tetragonal perovskite TiBaO3, La incorporated on the Ba sublattice (La_Ba) by DD-RSH-CAM (remark: the perfect host is probably unstable at 0 K) -> shortest La–O separation, defect charge +1 2.53 Å, lanthanum displacement from the lattice site in the +1 charge state 0.18 Å, shortest La–O separation, defect charge 0 2.48 Å, lanthanum displacement from the lattice site in the 0 charge state 0.24 Å
cubic Y2O3, La incorporated on the Y sublattice (La_Y), Wyckoff 8a site, 6-fold coordinated by O, mean neighbour distance 2.28 Å by r²SCAN (remark: this charge state isn't settled) -> shortest La–O separation, defect charge +1 2.36 Å, lanthanum displacement from the lattice site in the +1 charge state 0.03 Å
ordered PbZr0.5Ti0.5O3 (R3m), La incorporated on the Ti sublattice (La_Ti) by DD-RSH-CAM (remark: this charge state isn't settled) -> shortest La–O separation, defect charge +3 2.21 Å, lanthanum displacement from the lattice site in the +3 charge state 0.17 Å, shortest La–O separation, defect charge -1 2.23 Å, lanthanum displacement from the lattice site in the -1 charge state 0.08 Å
LiNbO3-type TaLiO3, La incorporated on the Li sublattice (La_Li) by r²SCAN -> shortest La–O separation, defect charge +2 2.26 Å, lanthanum displacement from the lattice site in the +2 charge state 0.52 Å
WO3 (P21/c), La incorporated on the W sublattice (La_W) by HSE (remark: this charge state isn't settled) -> shortest La–O separation, defect charge +3 2.19 Å, lanthanum displacement from the lattice site in the +3 charge state 0.37 Å, shortest La–O separation, defect charge +1 2.29 Å, lanthanum displacement from the lattice site in the +1 charge state 0.75 Å, shortest La–O separation, defect charge -1 2.24 Å, lanthanum displacement from the lattice site in the -1 charge state 0.50 Å
ordered Hf0.5Zr0.5O2 (P21), La incorporated on the Hf sublattice (La_Hf), ordered alloy by r²SCAN -> shortest La–O separation, defect charge +1 2.30 Å, lanthanum displacement from the lattice site in the +1 charge state 0.25 Å
GaInZnO4 (R3m), La incorporated on the In sublattice (La_In) by DD-RSH-CAM (remark: this charge state isn't settled) -> shortest La–O separation, defect charge +2 2.24 Å, lanthanum displacement from the lattice site in the +2 charge state 0.75 Å, shortest La–O separation, defect charge +1 2.26 Å, lanthanum displacement from the lattice site in the +1 charge state 0.12 Å, shortest La–O separation, defect charge 0 2.37 Å, lanthanum displacement from the lattice site in the 0 charge state 0.03 Å
B-Ta2O5, La incorporated on the Ta sublattice (La_Ta) by r²SCAN -> shortest La–O separation, defect charge +4 2.24 Å, lanthanum displacement from the lattice site in the +4 charge state 0.58 Å, shortest La–O separation, defect charge +2 2.25 Å, lanthanum displacement from the lattice site in the +2 charge state 0.48 Å, shortest La–O separation, defect charge 0 2.26 Å, lanthanum displacement from the lattice site in the 0 charge state 0.46 Å